## hydrogen-passivated Si(100)-2×1 surface with one H bonded to each dimer Si atom, reaction Si-H* + InCp → Si-In* + CpH (ligand exchange on a hydrogen-ended surface), A_cell = 1.18 nm²
r2SCAN+rVV10 results
remark: not checked against measurements
binding energy of the reactant to the surface (negative if bound): -0.33 eV
energy of reaction ΔEr (reactants and products both separated): 0.83 eV
reaction energy ΔE from non-interacting reactants to adsorbed products, desorption not included: 0.28 eV
desorption energy of the gas-phase product: 0.55 eV

## hydroxylated α-cristobalite SiO2(101) (single silanols, 4.9 OH/nm²), reaction Zr-O-H* + InMe3 → Zr-O-InMe2* + CH4 (next cycle's ligand exchange; following O-H* + ZrCl4 → O-ZrCl3* + HCl and then O-ZrCl3* + H2O → O-ZrCl2(OH)* + HCl and then O-ZrCl2(OH)* + H2O → O-ZrCl(OH)2* + HCl and then O-ZrCl(OH)2* + H2O → O-Zr(OH)3* + HCl; the grafted Zr is bonded to one O and one OH of the surface), A_cell = 1.63 nm²
r2SCAN+rVV10 results
remark: not checked against measurements
binding energy of the reactant to the surface (negative if bound): -0.94 eV

## Ge(111), with one H on each top Ge atom, etch step (*Ge)3GeCl + Cl2(g) → (*Ge)2GeCl2 + *GeCl (Cl2 breaking the Ge-Ge back bond), 1.25 nm² cell
RPBE//r2SCAN+rVV10 results
remark: not checked against measurements
adsorption energy ΔE_ads of the unreacted species (more negative = more strongly bound): 0.09 eV

## bare Si0.5Ge0.5(001)-2×1 surface, epitaxially strained to silicon (−2.0%), reaction SiH3CH3(g) → SiH2CH3* + H* (dissociative adsorption; SiH2CH3 goes to the Ge atom and H to the Si atom) at the two atoms of one dimer (bare Si and bare Ge), in-plane supercell area 2.36 nm²
HSE06-D3(BJ)//r2SCAN+rVV10 results
remark: not checked against measurements; one random arrangement of the alloy
E_ads of the unreacted molecule (negative = bound): -0.79 eV
ΔE_rxn from the separated reactants to the product: -2.02 eV

## Si3N4(0001) (β phase) covered by NH2 at 6.0 per nm² and NH at 6.0 per nm², etch step (*N)2Si(OH)2 + H3PO4(g) → (*N)Si(OH)2(OPO(OH)2)···*NH (H3PO4 adding across the Si-N back bond; once the site has reacted with 1 H2O; the site also has a dative bond to *NH2), 1.50 nm² slab cell
RPBE//r2SCAN+rVV10 results
remark: not checked against measurements; a proton is already shared or passed in the adsorbed state
adsorption energy E_ads prior to reaction, with negative values for exothermic adsorption: -0.63 eV

## fluorinated α-Al2O3(0001) with 15.3×10¹⁴ F/cm², ligand transfer F* + AlH(CH3)2 → H* + AlF(CH3)2, which hands H to a top Al atom (originally bonded to 3 O and 3 F), 1.37 nm² slab cell
r2SCAN+rVV10 results
remark: not checked against measurements
adsorption energy E_ads prior to reaction, with negative values for exothermic adsorption: -0.39 eV
reaction energy at infinite separation of both reactants and products: 0.25 eV
final-state energy before desorption, relative to the separated reactants: -0.15 eV
product desorption energy: 0.40 eV